First-principles data

C at the Σ = 5 (310)[001] symmetric tilt grain boundary in bcc W (interstitial impurity, 3.15 impurity atoms per nm²) was studied in PBEsol with spin–orbit coupling + Landauer transport (remark: the same calculation in r2SCAN missed its lab check on pure metals' clean boundaries; the solute changed the boundary's structure; may not be converged), where its excess specific resistance relative to the clean boundary equals 0.34 fΩ m², its RA equals 1.58 fΩ m², its mean electron reflectance equals 56.1 % and its Landauer–Büttiker conductance per unit area equals 0.3541 ×10¹⁵ S/m². magnesium at a Σ5 coincidence-site-lattice symmetric tilt boundary in fcc Ir, (310) plane and [001] tilt axis (taking the place of iridium atoms, 1.07 solute atoms per square nanometre) was studied in r2SCAN + Landauer transport (remark: this method missed its lab check on pure metals' clean boundaries; may not be converged), where its excess specific resistance relative to the clean boundary equals -0.021 fΩ m², its RA equals 0.768 fΩ m², its mean electron reflectance equals 61.1 % and its Landauer–Büttiker conductance per unit area equals 0.7954 ×10¹⁵ S/m².